Nb<sub>6</sub>MoPd (space group No. 139), -1.5% biaxial strain in the (110) plane, other dimensions held; PBEsol; DOS within ~0.2 eV of E<sub>F</sub> 0.764 states/eV per atom; E(ε) − E(0) 12.10 meV/atom; average of the two in-plane principal stresses (tension taken as positive) -7.150 GPa
ScGa<sub>2</sub>Al<sub>2</sub> (space group No. 139); revTPSS; DOS within ~0.2 eV of E<sub>F</sub> 0.457 states/eV per atom
VCu<sub>6</sub>In (space group No. 123); r2SCAN (remark: not the ground state); DOS within ~0.2 eV of E<sub>F</sub> 0.368 states/eV per atom; spin polarisation in the vicinity of the Fermi level -24.13 %; G<sub>H</sub> 38.22 GPa; Hill Young's modulus E<sub>H</sub> 104.8 GPa; elastic constant C<sub>11</sub> 178.3 GPa; elastic constant C<sub>12</sub> 95.59 GPa
Ga5N4P (space group I-4m2); SG4; DOS within ~0.2 eV of E<sub>F</sub> 0.051 states/eV per atom